First-principles data

the gas-phase dissociative ionization e⁻ + MoO2Cl(OMe) → MoO2(OMe) + Cl⁺ + 2 e⁻ was studied in ωB97M-V//ωB97X-D3(BJ) (remark: not checked against measurements), where its thermodynamic energy threshold E_thr at 0 K equals 17.19 eV. Within ωB97M-V//ωB97X-D3(BJ), the gas-phase dissociative electron attachment e⁻ + Mo(NtBu)(NMe2) → Mo(NtBu) + NMe2⁻ (remark: not checked against measurements; a ground state's spin is unsure) is found to have a thermodynamic energy threshold E_thr at 0 K of 2.98 eV. Within ωB97M-V//ωB97X-D3(BJ), the gas-phase ion-pair formation e⁻ + Ga(NEtMe)3 → Ga(NEtMe)2⁻ + NEtMe⁺ (rearranged) + e⁻ (remark: not checked against measurements) is found to have a thermodynamic energy threshold E_thr at 0 K of 6.63 eV. the gas-phase dissociative ionization e⁻ + SnMe2(vinyl) → SnMe2 + C2H3⁺ + 2 e⁻ was studied in r2SCAN-D4//ωB97X-D3(BJ) (remark: not checked against measurements), where its thermodynamic energy threshold E_thr at 0 K equals 10.72 eV. gas-phase negative ion formation via e⁻ + SiH₂I₂ → SiH₂I + I⁻ was studied in r2SCAN-D4//ωB97X-D3(BJ) (remark: not checked against measurements), where its thermodynamic energy threshold E_thr at 0 K equals -0.04 eV. the gas-phase ion-pair formation e⁻ + SbH2Cl → SbH2⁺ + Cl⁻ + e⁻ was studied in PBE0-D3(BJ)//ωB97X-D3(BJ) (remark: not checked against measurements), where its thermodynamic energy threshold E_thr at 0 K equals 8.42 eV. Within ωB97M-V//ωB97X-D3(BJ), dissociative ionization of gaseous MoO₂Br₂ into MoO₂Br + Br⁺ + 2 e⁻ by electron impact (remark: not checked against measurements) is found to have a thermodynamic energy threshold E_thr at 0 K of 15.10 eV. Within CCSD(T)//ωB97X-D3(BJ), H⁻ formation from gaseous CHFCl by electron-induced ion-pair dissociation, leaving CFCl⁺ (remark: not checked against measurements) is found to have a thermodynamic energy threshold E_thr at 0 K of 12.61 eV. Within ωB97M-V//ωB97X-D3(BJ), the gas-phase ion-pair formation e⁻ + SbH2(NHMe) → SbH2⁻ + NHMe⁺ (rearranged) + e⁻ (remark: not checked against measurements) is found to have a thermodynamic energy threshold E_thr at 0 K of 6.90 eV. Within ωB97M-V//ωB97X-D3(BJ), the gas-phase dissociative electron attachment e⁻ + Al(iPr)2 → Al(iPr) + iPr⁻ (remark: not checked against measurements) is found to have a thermodynamic energy threshold E_thr at 0 K of 1.63 eV. the gas-phase dissociative electron attachment e⁻ + PCl2(NEt2) → PCl2⁻ + NEt2 was studied in ωB97M-V//ωB97X-D3(BJ) (remark: not checked against measurements), where its thermodynamic energy threshold E_thr at 0 K equals 1.49 eV. the gas-phase dissociative electron attachment e⁻ + HOF → OH⁻ + F was studied in B2GP-PLYP-D3(BJ)//ωB97X-D3(BJ) (remark: not checked against measurements), where its thermodynamic energy threshold E_thr at 0 K equals 0.11 eV. gas-phase negative ion formation via e⁻ + WHF₃ → WF₃ + H⁻ was studied in B2GP-PLYP-D3(BJ)//ωB97X-D3(BJ) (remark: not checked against measurements; a ground state's spin is unsure), where its thermodynamic energy threshold E_thr at 0 K equals 2.30 eV. the gas-phase DEA reaction SnCl₂I + e⁻ → SnCl₂⁻ + I was studied in ωB97M-V//ωB97X-D3(BJ) (remark: not checked against measurements), where its thermodynamic energy threshold E_thr at 0 K equals -0.91 eV. Within CCSD(T)//ωB97X-D3(BJ), the gas-phase DEA reaction WCl₄ + e⁻ → WCl₃⁻ + Cl (remark: not checked against measurements) is found to have a thermodynamic energy threshold E_thr at 0 K of 1.88 eV. Within ωB97M-V//ωB97X-D3(BJ), the EI fragmentation pathway LiBr + e⁻ → Li⁺ + Br + 2e⁻ (gas phase) (remark: not checked against measurements) is found to have a thermodynamic energy threshold E_thr at 0 K of 9.53 eV.